DFT results

With r2SCAN, we obtain for YTaN2 (Pnma) a N(E_F) of 0.10 per eV per atom.
With r2SCAN+rVV10, we obtain for C₆H₄CrErNO₆ (No. 19) a heat of formation of -1.09 eV atom⁻¹.
With r2SCAN, we obtain for Au₂Zn₂Sb (No. 139) a principal component of the electric field gradient at the zinc site of 0.48 ×10²¹ V/m², an asymmetry parameter η of the Zn EFG tensor of 0.00, a Zn quadrupolar coupling constant C_Q (absolute value) of 1.43 MHz, a highest Zn NQR frequency of 0.428 MHz, a principal component of the electric field gradient at the antimony site of -5.18 ×10²¹ V/m² and an asymmetry parameter η of the Sb EFG tensor of 0.00.
Calculations on PaI3Br (C2/m) with r2SCAN+rVV10 yield a NN Pa–Br separation of 2.90 Å and a NN Pa–I separation of 2.93 Å.
Calculations on Ba₆Bi₂SbAs (No. 14) with r2SCAN+rVV10 shifted to the HSE06 gap yield a computed onset energy in excess of the band gap E_g of 0.14 eV, an E_onset (direct absorption, α = 10/μm) of 1.86 eV, an α_direct at λ = 589 nm of 26 per μm and a maximum theoretical PV efficiency for a 0.5-micrometer-thick absorber (direct absorption only) of 28.7 %.
Calculations on Sr₄Ca₅La (No. 123) with r2SCAN yield a mass per unit volume of 2.39 g/cm³.
With r2SCAN+rVV10, we obtain for K₃La₂ScS₆ (No. 12) a NN Sc–S separation of 2.66 Å, a NN La–S separation of 2.88 Å and a NN K–S separation of 3.14 Å.
Calculations on Ca₄PuH₁₀ (No. 166) with r2SCAN yield a computed bandgap energy of 0.00 eV.
Calculations on Sc₆Rh₂Ga (No. 71) with r2SCAN yield a Sc 3d PDOS at E_F (states/eV/Sc atom) of 1.03, a Rh 4d PDOS at E_F (states/eV/Rh atom) of 0.18, a Ga 4s PDOS at E_F (states/eV/Ga atom) of 0.025 and a Ga 4p PDOS at E_F (states/eV/Ga atom) of 0.33.
Calculations on Na₅GdMo₄O₁₆ (No. 88) with r2SCAN yield a heat of formation of -2.41 eV atom⁻¹.
With r2SCAN+rVV10, we obtain for Cs₂ScInI₆ (No. 225) a principal component of the electric field gradient at the cesium site of 0.00 ×10²¹ V/m², a principal component of the electric field gradient at the scandium site of 0.00 ×10²¹ V/m², a principal component of the electric field gradient at the indium site of 0.00 ×10²¹ V/m², a principal component of the electric field gradient at the iodine site of 23.5 ×10²¹ V/m², an asymmetry parameter η of the I EFG tensor of 0.00 and an I quadrupolar coupling constant C_Q (absolute value) of 391 MHz.
With r2SCAN, we obtain for SrMnPF (P4/nmm) a Weiss temperature θ_W of -3110 K.
With r2SCAN, we obtain for MgSc₂S₃ (No. 164) a stiffness matrix element C11 of 158 GPa, a stiffness matrix element C12 of 64.2 GPa, a stiffness matrix element C13 of 61.5 GPa, a stiffness matrix element C33 of 166 GPa, a stiffness matrix element C44 of 69.3 GPa and a stiffness matrix element C14 of 18.4 GPa.
With r2SCAN+rVV10, we obtain for CaZrSb (No. 129) (remark: metallic, and in good metals electrons carry most of the heat) a charge-carrier thermal conductivity LσT at 300 K calculated with r²SCAN of 28 W m⁻¹ K⁻¹, a B/G ratio of 1.69, a longitudinal elastic wave velocity (v_l) of 4.73 km s⁻¹, a transverse sound velocity of 2.72 km s⁻¹, a v_m of 3.02 km s⁻¹, a characteristic Debye temperature Θ of 302 K and a glass limit of κ_lat of 0.64 W m⁻¹ K⁻¹.
With r2SCAN, we obtain for TaV₂Mo₂ (No. 166) a principal component of the electric field gradient at the tantalum site of -1.59 ×10²¹ V/m², an asymmetry parameter η of the Ta EFG tensor of 0.00, a Ta quadrupolar coupling constant C_Q (absolute value) of 122 MHz, a highest Ta NQR frequency of 26.2 MHz, a principal component of the electric field gradient at the vanadium site of 0.30 ×10²¹ V/m² and an asymmetry parameter η of the V EFG tensor of 0.00.
Calculations on C₁₆H₂₄N₂NiO₁₄S₂ (No. 2) with HSE06 yield a computed E_g (direct) of 2.17 eV.
With r2SCAN, we obtain for ordered CaIn₀.₇₅Ga₀.₂₅ (No. 123) an unscreened intraband plasma energy of 5.98 eV, a lowest bare plasma energy over all polarisations of 5.68 eV, a lowest plasmon excitation energy of 10.89 eV, a plasmonic figure of merit −ε′/ε″ at 633 nm of 1.0, an α_s (opaque sample) of 32 % and a daylight transmittance of a 10 nm film of 41 %.
With r2SCAN+rVV10, we obtain for Cs₄ThO₄ (No. 12) a principal component of the electric field gradient at the thorium site of 55.5 ×10²¹ V/m², an asymmetry parameter η of the Th EFG tensor of 0.10, a Th quadrupolar coupling constant C_Q (absolute value) of 4172 MHz and a highest Th NQR frequency of 1249 MHz.
Calculations on Na₂PdSe₂ (No. 71) with r2SCAN yield a hole eff. mass (c direction) of 0.97 m_e, an effective hole mass parallel to b of 0.98 m_e and a hole effective mass along the a axis of 1.5 m_e.
With r2SCAN+rVV10, we obtain for Ga₃I₂Br (No. 63) a ⟨V_Bader⟩(Ga) of 21.2 Å3, a ⟨V_Bader⟩(I) of 44.1 Å3 and a ⟨V_Bader⟩(Br) of 36.2 Å3.
With r2SCAN + spin-orbit coupling, we obtain for C10H8Br2N2Pd (C2/c) a VB spin splitting of 0.00 meV, a VB spin-splitting coefficient α of 0.00 eV Å, a conduction band spin-splitting energy of 0.00 meV and a spin-splitting strength α in the conduction band of 0.00 eV Å.
Calculations on Cs₃Pb₂CeSe₆ (No. 12) with r2SCAN+rVV10 yield an electron occupation of the 5p subshell per cesium atom of 6.0, a mean energy of the filled cesium 5p states measured from the Fermi level of -8.39 eV, an electron occupation of the 6s subshell per lead atom of 1.9, a mean energy of the filled lead 6s states measured from the Fermi level of -6.85 eV, an electron occupation of the 6p subshell per lead atom of 1.6 and an electron occupation of the 5d subshell per cerium atom of 2.1.
With r2SCAN+rVV10, we obtain for C9H15N3O (P-1) an electron occupation of the 2p subshell per nitrogen atom of 3.5 and a VBM-referenced center of mass of the occupied N 2p partial DOS of -4.53 eV.
Calculations on SrMnO₂Br (No. 63) with HSE06 yield a highest Mn on-site moment magnitude within atom-centered spheres of 3.22 Bohr magnetons.